| Compound | Symmetry | Case | Method | Result | experiment |
|---|---|---|---|---|---|
| CoMgNi2O6 | R3 | - | r2SCAN+U | density 5.34 g cm⁻³; E_hull (compound itself excluded from the hull) 76 meV per atom | - |
| O6Rh2SnZn | C2/m | - | r2SCAN+rVV10 | density 6.75 g cm⁻³; E_hull (compound itself excluded from the hull) 93 meV per atom; energy of cohesion 4.71 eV/atom | - |
| CuMn3 | Pm-3m | - | r2SCAN | maximum magnetic moment on an individual atom 3.74 μB; magnetic polarization J 0.00 T; absolute DOS spin polarization at EF 0.00 %; E(lowest non-FM order) − E(FM) -132 meV per magnetic atom | - |
| CuO20V8 | P-1 | - | r2SCAN | density 3.65 g cm⁻³; E_hull (compound itself excluded from the hull) 20 meV per atom; energy of cohesion 5.77 eV/atom; DOS at the Fermi level 0.29 per eV per atom | - |
| YMn4Al8 | I4/mmm | double counting: fixed, kelvin: 600 | r2SCAN+DMFT at 600 K with a fixed double counting, paramagnetic | DMFT gap in the paramagnetic phase 0.0 eV; largest single-axis instantaneous local moment from dynamical mean-field theory 2.21 μB | - |
| Ag3Sb3Sc2 | Cmcm | - | r2SCAN+rVV10 | mean atomic volume 22 Å³/atom | - |
| strontianite (strontium carbonate) | - | (210) facet | r2SCAN | surface energy σ 0.6 J/m^2 | - |
| Cu4O | C2/c | - | r2SCAN | density 8.08 g cm⁻³; E_hull (compound itself excluded from the hull) 38 meV per atom; energy of cohesion 3.95 eV/atom; DOS at the Fermi level 0.26 per eV per atom | - |
| MnN5Zr3 | P4/m | - | r2SCAN | heat of formation -1.5 eV/atom | - |
| Bi3NbO5 | Pc | - | r2SCAN+rVV10 | mean atomic volume 17 Å³/atom | - |
| CoCrIrPdPtZn3 | P4mm | - | r2SCAN | mean atomic volume 13 Å³/atom | - |
| Fe2MnO6Tc | R3 | - | r2SCAN+U | bulk modulus 198 GPa | - |
| BaIn2Sb2Sn2 | R-3m | (01-12) facet | r2SCAN+rVV10 | surface energy σ 0.6 J/m^2 | - |
| GeMn4Se2 | I4/mmm | - | HSE06 | calculated energy gap 1.5 eV | - |
| antifluorite copper(I) telluride | - | - | r2SCAN | density 7.39 g cm⁻³; energy of cohesion 3.26 eV/atom | Cu2Te (hexagonal, P6/mmm): density 7.41 g/cm³ (calculated (X-ray) density); Cu2Te (phase not stated): cohesive energy 3.18 eV per atom (heats of formation) |
| FePdPt | I4mm | - | r2SCAN | magnetic anisotropy field μ₀H_K calculated self-consistently with r²SCAN 6.2 T; magnetic hardness parameter κ (self-consistent r2SCAN) 1.70; upper bound on (BH)_max from self-consistent r2SCAN 226 kJ/m³; magnetisation μ_0M computed with the r²SCAN functional 1.07 T | - |